Calculations on cubic ZrOSe [#198] with r2SCAN meta-GGA yield a density of 6.19 g/cm³, an energy above competing phases of 34 meV/atom and a cohesive energy of 6.31 eV/atom. With r2SCAN meta-GGA, we obtain for tetragonal AlPdSc2 [#123] a density of 4.99 g/cm³, an energy above competing phases of 19 meV/atom, a cohesive energy of 4.63 eV/atom and a states at Fermi level of 0.40 per eV per atom. With r2SCAN meta-GGA, we obtain for tetragonal TiLaGe [#129] a density of 6.02 g/cm³, an energy above competing phases of 6 meV/atom, a cohesive energy of 4.89 eV/atom and a states at Fermi level of 0.51 per eV per atom. Calculations on orthorhombic MnZn2O4 [#55] with r2SCAN meta-GGA yield a density of 6.09 g/cm³, an energy above competing phases of 70 meV/atom and a cohesive energy of 4.27 eV/atom. With r2SCAN meta-GGA, we obtain for Cu16Cd8TiSn7Te32 [I-42m] a density of 5.94 g/cm³, an energy above competing phases of 24 meV/atom and a cohesive energy of 2.96 eV/atom. Calculations on cubic Zr4O [#221] with r2SCAN meta-GGA yield a density of 6.72 g/cm³, a cohesive energy of 6.30 eV/atom and a states at Fermi level of 0.662 per eV per atom. With vdW-DF3-opt2, we obtain for Sb2Te2S [R-3m] a density of 5.95 g/cm³ and an energy above competing phases of -7 meV/atom. Calculations on orthorhombic Ga4NiGd [#63] with r2SCAN meta-GGA yield a density of 8.06 g/cm³, an energy above competing phases of 11 meV/atom, a cohesive energy of 3.89 eV/atom and a states at Fermi level of 0.31 per eV per atom. In experiments on BiMnO3 (perovskite), the density is 8.43 g/cm³ (from unit-cell volume). With r²SCAN+U, we obtain for BiMnO3 [C2/c] a density of 8.30 g/cm³ and an energy above competing phases of 23 meV/atom. With r²SCAN+rVV10, we obtain for monoclinic PtCuCsSe5 [#11] a density of 6.20 g/cm³, an energy above competing phases of 53 meV/atom and a cohesive energy of 3.56 eV/atom. With r²SCAN+rVV10, we obtain for monoclinic GaKGeS4 [#4] a density of 2.85 g/cm³, an energy above competing phases of 1 meV/atom and a cohesive energy of 3.80 eV/atom. With r2SCAN meta-GGA, we obtain for Ti3SnN [Cmcm] a density of 6.14 g/cm³, an energy above competing phases of -32 meV/atom, a cohesive energy of 5.50 eV/atom and a states at Fermi level of 0.62 per eV per atom.